Calculated properties

According to DFT (r2SCAN), the (102) surface of intermetallic FeCo₆In₃ (P2₁/m) has a vacuum work function of 4.15 eV. At the DFT (r2SCAN) level, the (010) surface of barium ruthenium oxide BaRu₃O₉ (P2₁/m) shows a vacuum work function of 5.72 eV. At the r²SCAN+rVV10 level, the (011̄1) surface of intermetallic NiAgSn₂ (P3̄m1) (no spin) shows a vacuum work function of 4.44 eV. According to DFT (r2SCAN), the (011) surface of intermetallic MgRu₅Ga₆ (Immm) has a vacuum work function of 3.81 eV. At the DFT (r2SCAN) level, the (101) surface of intermetallic TaRu (P4/mmm) shows a vacuum work function of 4.49 eV. At the DFT (r2SCAN) level, the (011) surface of holmium nickel silicide Ho₂NiSi₃ (Fmmm) (no spin) shows a vacuum work function of 3.32 eV. At the DFT (r2SCAN) level, the (201) surface of intermetallic Tb₂Ni₂Sn (P4/mbm) (no spin) shows a vacuum work function of 3.62 eV. At the DFT (r2SCAN) level, the (10-10) surface of Cr2GeC MAX phase (P63/mmc) shows a vacuum work function of 4.36 eV. According to DFT (r2SCAN), the (0001) surface of intermetallic IrAl₃ (P6₃/mmc) has a vacuum work function of 3.71 eV. According to DFT (r2SCAN), the (101̄) surface of strontium gallium tin nitride Sr₂GaSnN (P2₁/m) has a vacuum work function of 3.27 eV. According to DFT (r2SCAN), the (103) surface of intermetallic Y₃PtAg₂ (P4/mmm) has a vacuum work function of 3.29 eV. According to DFT (r2SCAN), the (10-12) surface of Ba5Cr5O14 (P-3m1) has a vacuum work function of 3.13 eV. According to DFT (r2SCAN), the (010) surface of lanthanum germanide La₅Ge₄ (Pnma) has a vacuum work function of 3.94 eV. At the DFT (r2SCAN) level, the (101) surface of promethium iridium silicide PmIrSi₂ (Cmcm) shows a vacuum work function of 4.19 eV. At the DFT (r2SCAN) level, the (130) surface of intermetallic BaPt₂Ga₃ (Cmcm) shows a vacuum work function of 3.24 eV. At the DFT (r2SCAN) level, the (114) surface of intermetallic Ti₄ZnAl₁₁ (P4/mmm) shows a vacuum work function of 4.50 eV. At the DFT (r2SCAN) level, the (331) surface of scandium iridium boride Sc₂Ir₆B (Fm3̄m) shows a vacuum work function of 4.53 eV. At the DFT (r2SCAN) level, the (210) surface of hafnium cobalt silicide HfCoSi (Pnma) shows a vacuum work function of 4.37 eV. According to r²SCAN+rVV10, the (101) surface of L10 CuAu (P4/mmm) has a vacuum work function of 5.05 eV. According to DFT (r2SCAN), the (021) surface of intermetallic Sr₃Rh₂Sn₇ (Cmmm) has a vacuum work function of 3.00 eV. At the r²SCAN+rVV10 level, the (111) surface of intermetallic Co₂NbGa (P4/mmm) shows a vacuum work function of 4.43 eV. According to DFT (r2SCAN), the (100) surface of RhAlSi (P21/m) has a vacuum work function of 4.58 eV. At the DFT (r2SCAN) level, the (015) surface of niobium tungsten boride NbW₂B₄ (Immm) shows a vacuum work function of 4.55 eV. According to DFT (r2SCAN), the (110) surface of Ta8Mn (I4/mmm) has a vacuum work function of 4.79 eV. According to DFT (r2SCAN), the (011) surface of U3Fe4Ge4 (Immm) has a vacuum work function of 3.53 eV. According to DFT (r2SCAN), the (11-20) surface of KAg2In3 (P6/mmm) has a vacuum work function of 3.56 eV. At the DFT (r2SCAN) level, the (100) surface of cobalt nickel silicide CoNi₃Si₈ (Pm3̄m) (no spin) shows a vacuum work function of 4.64 eV. At the DFT (r2SCAN) level, the (201) surface of calcium lead germanide Ca₂PbGe₂ (P4/mbm) shows a vacuum work function of 3.59 eV. At the DFT (r2SCAN) level, the (101) surface of terbium nickel germanide TbNiGe (Pnma) (no spin) shows a vacuum work function of 2.96 eV. According to DFT (r2SCAN), the (311) surface of yttrium indium nitride Y₆In₂N (Fm3̄m) has a vacuum work function of 3.24 eV. At the DFT (PBEsol) level, the (21̄1̄2) surface of Ti₆CN (P3̄1c) shows a vacuum work function of 3.93 eV. According to DFT (r2SCAN), the (111) surface of intermetallic ScAg₂Sn (P4/mmm) has a vacuum work function of 3.96 eV.